Simulation summary

[r²SCAN on HSE06 geometries] wurtzite AlN (P63mc), Hf on Al's site next to Hf on Al's site, charge 0, spin 1, about Cs symmetry, nucleus: Al with 4 N at 1.80 to 1.90 Å, 3.28 Å from the atom with the most spin (remark: the ground state is unsure; the isotropic part lacks core polarization): isotropic ²⁷Al hyperfine coupling a = 36.9 MHz, axial ²⁷Al hyperfine coupling b (A∥ = a + 2b) = 2.06 MHz